Calculated properties

crystal & symmetry & method & volume [Å³ per atom] \\
\hline
PbMg₂S₂Se & P3m1, no. 156 & PET-MAD-S 1.6 (machine-learned potential) & 28 \\